DFT results

[RPBE//rev-vdW-DF2] reaction Rh(EtCp)(cod)(g) + 9/2 CH3OH(g) → Rh(s) + 15/2 C2H4(g) + 9/2 HCHO(g), cod: 1,5-cyclooctadiene (remark: this method missed its lab check, putting depositions too far uphill): ΔE_rxn (electronic) = 5.70 eV, reaction free energy at 200 °C with each gas at 1 bar = -0.48 eV, reaction free energy at 300 °C with each gas at 1 bar = -1.59 eV, reaction free energy at 400 °C with each gas at 1 bar = -2.68 eV
[ωB97M-V//r2SCAN+rVV10] iPrOH adsorbed on bare β-Si3N4(0001), coverage 0.67 per nm², intact (remark: not checked against measurements; the surface is metastable, as it has a lower form; at best metastable, as a reacted form is lower in r2SCAN+rVV10): adsorption energy, negative when adsorption is favourable = -0.82 eV
[PBEsol] Nb (space group Im-3m), Co on Nb's site at the 1/2⟨111⟩ edge dislocation, Burgers vector 1/2⟨111⟩, line along ⟨112⟩, glide plane (110), one defect per 8.0 Å of line (remark: the same calculation in r2SCAN missed its lab check in other metals): defect–dislocation binding energy, positive for attraction = 0.71 eV
[r2SCAN] F-doped Zn2SnO4 (P4122), 6.25% F_O, 3.1×10²¹ cm⁻³, periodic array of neutral dopants, site beside 3 Zn and 1 Sn, at the undoped r2SCAN lattice, site symmetry 1, no spin-orbit coupling (remark: the same calculation in HSE06 missed its lab check; another form is close in energy, and other methods may prefer it): theoretical carrier-induced bandgap shift at matched electron density (undoped host, uniform neutralising background) = -0.042 eV, optical gap widening in a charged cell of the undoped host with as many extra electrons and a uniform positive background = 1.892 eV, electron optical mass in the jellium-doped pure host at equal carrier density = 0.585 m_0, unscreened Drude plasma energy with the dopants replaced by jellium at the same free-electron density = 2.70 eV
[ωB97M-V/SMD//B3LYP-D4] second transition state in the aqueous cleavage of the Si-F bond of Si(SiH3)3-F (a cluster model of silicon after a halogen's etch) by water, 2 further explicit waters, in pure water, associative path; at this point: H transfer: Si-F Wiberg bond order (bond to the leaving group) = 0.36, IAO net charge q(Si) of the central atom = 0.72 e, net atomic charge of the leaving F from IAO population analysis = -0.65 e
[TASK on r2SCAN geometries] MgZnO2 (Pmc21) with Mo replacing 6.25% of the Mg atoms, i.e. 1.3×10²¹ Mo atoms per cm³, ordered alloy, periodic array of neutral dopants, at the undoped r2SCAN lattice, site symmetry 1, no spin-orbit coupling (remark: not checked against measurements; another form is close in energy, and other methods may prefer it; its carriers are neither clearly free nor bound): theoretical average energy of the lowest in-gap majority-spin Mo d state, referenced to the valence band maximum = 2.49 eV, theoretical bottom of the lowest majority-spin Mo d level in the gap (above the valence band edge) = 2.48 eV, theoretical top of the lowest majority-spin Mo d level in the gap above the valence band edge = 2.49 eV, filling of the lowest majority-spin Mo d level in the gap = 100 %, share on Mo of the lowest majority-spin Mo d level in the gap = 79 %
[LDA] Ruddlesden-Popper Sr4Ti3O10 with Ti-site Hf substitution (x = 2/2 per formula unit), lowest arrangement found, stress-free, space group P21/c, the ideal Ruddlesden-Popper cell's axes a ≤ b (remark: the same calculation in r2SCAN+rVV10 missed its lab check; the Ruddlesden-Popper cell can't hold tilts that may lower it): soft-mode frequency along the a axis = 70 cm⁻¹, soft-mode frequency ωs in the b direction = 70 cm⁻¹, polar soft-mode frequency ωSM along c = 218 cm⁻¹, ratio of the soft-mode dielectric strength to the ionic permittivity along a = 0.17, relative contribution of the soft mode to the lattice dielectric constant along b = 0.17, proportion of the ionic dielectric response along c arising from the soft phonon = 0.12
[r2SCAN+rVV10//rev-vdW-DF2] Ti(CH3)Cl3* + H* → Ti(CH3)Cl2* + HCl* on the Si-terminated C49-TiSi2(021) surface (lattice parameters a < c < b) (remark: this method puts whole depositions too far uphill; an adsorbed state has a lower form, perhaps behind a barrier; the surface itself rearranges): reaction energy with each species adsorbed separately = 0.26 eV
[r2SCAN] Sb (space group R-3m), (01-12) cleavage, A7 structure, cut between atomic planes 2.92 Å apart: areal density of broken bonds = 10.0 per nm², elastic stiffness C′_33 (x′_3 along the plane normal) = 110 GPa
[r2SCAN with half a core hole] amorphous In-Ga oxide (In:Ga = 1:5), O atom (neighbours Ga at 1.88 Å (which has 4 O), Ga at 1.88 Å (4 O), Ga at 1.94 Å (4 O); 2.22 Å from the defect) at an O vacancy (charge +2; the missing O was bonded to 2 In and 2 Ga; nearest metals Ga at 1.7 Å, Ga at 2.2 Å, In at 2.5 Å, In at 2.9 Å and Ga at 3.1 Å), 1 eV broadening, energy scale calibrated to ZnO's measured peak (remark: such values missed their lab check; a learned potential made the glass; includes a lasting rearrangement of the glass): O K-edge absorption onset at a cross section of 0.25 Mb = 533.24 eV, E_centroid (O K-edge XAS, 528–548 eV) = 539.14 eV, 1st peak energy in O K-XANES (of 3 peaks) = 535.4 eV, O K-edge absorption peak energy (2nd of 3 peaks) = 539.1 eV, photon energy at the 3rd of 3 O K-edge absorption maxima = 545.1 eV
[r2SCAN-D4/SMD//B3LYP-D4 with 12 explicit outer waters] the aqueous equilibrium [Ga(C2H8N2)2(H2O)2]³⁺ + C2H8N2 ⇌ [Ga(C2H8N2)3]³⁺ + 2 H2O, ligand, in any protonation state: ethylenediamine (remark: the same calculation in ωB97M-V/SMD missed its lab check; the method's mean absolute error on like measurements is 2.9 log units; a structure keeps a stray imaginary mode): log10 K_assoc at T = 25 °C = 6.4
[optB88-vdW//rev-vdW-DF2] the reaction NH2* + O* → NH* + OH* on Sc/Si-terminated ScSi(010) (axes c < a < b) (remark: not checked against measurements): reaction energy with each species adsorbed separately = 0.76 eV
[one-shot HSE06 on r2SCAN+rVV10 orbitals and geometries] free-standing (011) slab of antipolar orthorhombic (Pbca) Hf0.5Zr0.5O2 with 3 cation layers, indexed on a 10.0 × 5.2 × 5.1 Å cell, Hf and Zr in alternate planes, bare (remark: not checked against measurements; the film left that phase as it relaxed, and what it became depends on the search): slab energy in excess of the bulk crystal divided by the total area of both surfaces = 1.208 J m-2
[r2SCAN] ruthenium substituted on an Si site at the coincidence interface of tetragonal MoSi2(110) with Si-terminated 3C-polytype SiC(111), substituting for Si 0.7 Å from the interface plane, one solute atom per 0.71 nm², matched at 4:9 surface cells, rotated by 0.1°, SiC strained by -2% and -2.3% (remark: not checked against measurements; an idealized interface, with no sites tried inside the SiC; may not be fully relaxed): segregation energy relative to a substitutional site in bulk MoSi2 (negative = favorable segregation) = -2.95 eV
[r2SCAN+rVV10] free-standing (001) slab of antipolar orthorhombic (Pbca) Hf0.5Zr0.5O2 with 6 cation layers, indexed on a 10.0 × 5.2 × 5.1 Å cell, Hf and Zr in alternate planes, bare, doped with 2 Y for Hf and 1 O vacancy per 53 Å² cell, dopants in the middle layers (remark: not checked against measurements): mean CN_eff(Y) = 7.0, average Y bond length = 2.290 Å, avg. Y partial charge (Bader) = 2.25 e, shortest Y–Y distance = 4.85 Å, minimum distance between Y and the oxygen vacancy = 3.25 Å, mean bond-vector change far from the dopant atoms = 0.13 Å
[r2SCAN] V_O + Cl near the interface of amorphous SiO2 on beta-Ga2O3(-201), 1.0 Å into the β-Ga2O3 from interface 1 (remark: one site in one model; not checked against measurements): Eb(Cl) at constant q = +1 (vs. free Cl atom, Eb > 0 means bound) = 4.30 eV, Eb(Cl) at constant q = 0 (vs. free Cl atom, Eb > 0 means bound) = 2.50 eV, binding energy (positive if bound) relative to a free Cl atom (Fermi level at the VBM of β-Ga2O3) = 2.63 eV, binding energy (positive if bound) relative to a free Cl atom (Fermi level at mid-gap of β-Ga2O3) = 4.14 eV, binding energy (positive if bound) relative to a free Cl atom (Fermi level at the CBM of β-Ga2O3) = 2.69 eV
[PBEsol] α-cristobalite SiO2(101) with a single-silanol density of 4.9 nm⁻², band of the Si-O stretch of OH bonded to Si (mixed with the motion of the slab's own bonds; the higher in wavenumber of 2 such; 3 modes per cell) at the reacting site before the step O-Hf(C5H5)2Cl* + H2O → O-Hf(C5H5)2(OH)* + HCl (earlier: HfCp2Cl2 binds at O-H and loses Cl as HCl), 1.6 nm² cell (remark: such values missed their lab check in r2SCAN+rVV10): intensity-weighted band center in the harmonic approximation = 936 cm⁻¹
[PBE0-D3(BJ)/SMD//B3LYP-D4 with 12 explicit outer waters] [La(HO2)2(H2O)5]⁺ = [La(HO2)2(OH)(H2O)3] + H2O + H⁺ (aqueous), ligand, in any protonation state: peroxide (remark: the same calculation in ωB97M-V/SMD missed its lab check; the method's mean absolute error on like measurements is 2.2 log units): pKa (25 °C) = 9.3
[B3LYP-D4/C-PCM] TS2 (Ge–O bond cleavage, GeO2 model cluster Ge(OH)3-OGe(OH)3, aqueous F⁻ etchant), 4 further explicit waters, etchant at 1 mol/L, associative path; at this point: H transfer: Ge–O distance to the leaving group = 1.930 Å, abs(ν_imag) = 652 cm⁻¹
[PBEsol] isolated Pt adatom on Cu(111) under 3% biaxial tensile strain (remark: not checked against measurements): minimum activation energy for surface diffusion by hopping = 0.066 eV
[HSE06 on r2SCAN+rVV10 geometries] Pca2₁ Hf0.5Zr0.5O2 with Al on 6.25% and Ta on 6.25% of the cation sites, clamped to the polar phase's (001) plane at +2% biaxial strain, in its own lowest orientation, one quasi-random Hf14Zr14Al2Ta2O64 cell (remark: not checked against measurements): ΔE relative to the m-phase film = 75.5 meV per formula unit
[ωB97M-V/SMD//B3LYP-D4] aqueous cleavage of the Si-Si bond of SiH(OSiH3)2-SiH3 (a cluster model of silicon's native oxide) by water (helped by NH3), 3 further explicit waters, etchant at 1 mol/L, associative path (remark: this method missed its lab check): Gibbs free energy barrier at 25 °C (largest rise from the reactants or any preceding minimum) = 51.6 kJ mol⁻¹, lg(k/s⁻¹) per bond from Eyring theory at 25 °C and c(etchant) = 1 mol/L = 3.8, log k2 (Eyring, per bond, k2 in M⁻¹ s⁻¹, 25 °C, infinite dilution) = 3.8
[r2SCAN] amorphous InGaZnO_x (In/Ga/Zn molar ratio 1/3/6), Ga atom (with a share of the trapped electrons; neighbours O at 1.89, 1.93 and 1.95 Å; nearest metal Zn at 2.55 Å; 2.29 Å from the defect) at interstitial H (charge -1; as a hydroxyl; nearest metals Ga at 2.3 Å, Zn at 2.3 Å, Zn at 2.6 Å, Zn at 2.7 Å and Zn at 2.8 Å) (remark: a learned potential made the glass; metals trap two of the electrons, and in HSE06 such forms are almost never as stable as charge +1): increase in s-electron count within the atomic sphere relative to the same atom without the defect = 0.12
[r2SCAN+rVV10] perovskite-type BaTiO3 co-doped on the Ba sublattice with 1 La and 1 Li per 8 formula units, lowest arrangement found, stress-free, space group P4mm (remark: not checked against measurements): average Ba bond length = 2.813 Å, minimum Ba bond distance d_min = 2.742 Å, ECoN(Ba) = 11.8, maximum barium offset with respect to its site in the ideal structure = 0.20 Å, average Li bond length = 2.107 Å, minimum Li bond distance d_min = 2.107 Å